Simulation summary

According to PBE, SrAgGe in P6<sub>3</sub>/mmc has a magnetic moment per atom of 0.09 μB per atom.
According to r2SCAN, AcRuGe<sub>2</sub> in Cmcm has a magnetic moment per atom of 0.00 μB per atom.
According to r2SCAN, Ir3Zn in I4/mmm has a magnetic moment per atom of 0.00 μB per atom.
According to r2SCAN+rVV10, YbC<sub>2</sub> in I4/mmm (remark: the magnetic order is undecided) has a magnetic moment per atom of 0.00 μB per atom.
At the r2SCAN level, LiMgH3 in R-3 shows a magnetic moment per atom of 0.00 μB per atom.
At the PBEsol level, KBi2CuS4 in P2/m shows a magnetic moment per atom of 0.00 μB per atom.
According to HSE06+D3, Sc<sub>2</sub>O<sub>2</sub>ICl in Pmmn has a magnetic moment per atom of 0.00 μB per atom.
According to r2SCAN, monoclinic RbTaO<sub>3</sub> has a magnetic moment per atom of 0.00 μB per atom.
At the r2SCAN level, WP2 in Cmc21 shows a magnetic moment per atom of 0.00 μB per atom.
At the HSE06+D3 level, BeGaAsI in P-3m1 shows a magnetic moment per atom of 0.00 μB per atom.
At the PBE level, Sr<sub>2</sub>YO<sub>2</sub>(AsO<sub>4</sub>) in Cmc2<sub>1</sub> shows a magnetic moment per atom of 0.00 μB per atom.
According to r2SCAN+rVV10, TlCaI<sub>3</sub> in Cmcm has a magnetic moment per atom of 0.00 μB per atom.
At the r2SCAN level, LaCuIn in P-62m shows a magnetic moment per atom of 0.00 μB per atom.
According to r2SCAN+D4, ThSiTe in P4/nmm has a magnetic moment per atom of 0.00 μB per atom.
According to r2SCAN+rVV10, Cd<sub>3</sub>I<sub>2</sub> in P-3m1 has a magnetic moment per atom of 0.00 μB per atom.
At the r2SCAN level, ScNi<sub>3</sub>Ru<sub>3</sub>P<sub>4</sub> in Pm shows a magnetic moment per atom of 0.00 μB per atom.
At the r2SCAN+rVV10 level, ZnSb2O4 in P42/mbc shows a magnetic moment per atom of 0.00 μB per atom.
At the r2SCAN+rVV10 level, WMoO<sub>6</sub> in Pmn2<sub>1</sub> shows a magnetic moment per atom of 0.00 μB per atom.
According to r2SCAN+rVV10, KSrSb in Pnma has a magnetic moment per atom of 0.00 μB per atom.
At the r2SCAN level, LaHCl in P4/nmm shows a magnetic moment per atom of 0.00 μB per atom.
At the r2SCAN level, Nb<sub>2</sub>MoB<sub>6</sub> in P6/mmm (remark: the magnetic order is undecided) shows a magnetic moment per atom of 0.05 μB per atom.
At the r2SCAN+rVV10 level, Cs<sub>2</sub>KBiCl<sub>6</sub> in P2<sub>1</sub>/c shows a magnetic moment per atom of 0.00 μB per atom.
According to r2SCAN, YSF in R-3m has a magnetic moment per atom of 0.00 μB per atom.
According to r2SCAN+rVV10, ScOI in R-3m has a magnetic moment per atom of 0.00 μB per atom.
At the PBEsol level, La2Ga3 in Cmcm shows a magnetic moment per atom of 0.00 μB per atom.
At the PBE level, CrB-type ThCo shows a magnetic moment per atom of 0.00 μB per atom.
At the r2SCAN level, PaPt3Ge in P4/nmm (remark: the magnetic order is undecided) shows a magnetic moment per atom of 0.10 μB per atom.
At the r2SCAN level, GdRu<sub>2</sub>P<sub>2</sub> in I4/mmm shows a magnetic moment per atom of 0.00 μB per atom.
At the PBEsol level, ZrCuSn<sub>2</sub> in P4/nmm shows a magnetic moment per atom of 0.00 μB per atom.
According to r2SCAN, B1 HfN has a magnetic moment per atom of 0.00 μB per atom.
At the r2SCAN level, TmAlO3 in Pnma (remark: 4f moments left out) shows a magnetic moment per atom of 0.00 μB per atom.
According to r2SCAN+rVV10, CaPb(BO<sub>3</sub>)<sub>2</sub> in R-3 has a magnetic moment per atom of 0.00 μB per atom.